Within r²SCAN, Ti3Mn4FeCo4Ge4 (R3m) is found to have a G of 109 GPa and a Young's modulus of 266 GPa.

B20 NiSi (P213) was studied in r²SCAN, where its G equals 45 GPa and its Young's modulus equals 125 GPa. Measurements on NiSi (Pnma) find a Young's modulus of 132 GPa (average in polycrystalline thin film).

Within r²SCAN, Bi12WMo3Te2O36 (P1) is found to have a G of 55 GPa and a Young's modulus of 131 GPa.

Li2NiO3 (C2/m) was studied in r2SCAN+U, where its G equals 92 GPa and its Young's modulus equals 224 GPa.

Nb$_2$O$_3$F$_3$ (R$\bar{3}$m, No. 166) was studied in r2SCAN+rVV10, where its G equals 56 GPa and its Young's modulus equals 140 GPa.

HgCdSe2 (P-4m2) was studied in r2SCAN+rVV10, where its G equals 13 GPa and its Young's modulus equals 37 GPa.

Within r2SCAN+rVV10, HfMg$_2$B$_6$ (P6/mmm, No. 191) is found to have a G of 145 GPa and a Young's modulus of 342 GPa.

Within r²SCAN, double perovskite RuNiLa$_2$O$_6$ is found to have a G of 53 GPa and a Young's modulus of 143 GPa.

Within r²SCAN, Ru2ZrSn (Fm-3m) is found to have a G of 115 GPa and a Young's modulus of 291 GPa.

Bi$_4$HfBa$_4$ (P$\bar{4}$3n, No. 218) was studied in r2SCAN+rVV10, where its G equals 15 GPa and its Young's modulus equals 38 GPa.

Within r2SCAN+rVV10, Hf$_4$CoBaK$_3$O$_{12}$ (P3m1, No. 156) is found to have a G of 49 GPa and a Young's modulus of 131 GPa.

Within r2SCAN+rVV10, NbRbTe$_2$ (P6$_3$/mmc, No. 194) is found to have a G of 31 GPa and a Young's modulus of 76 GPa.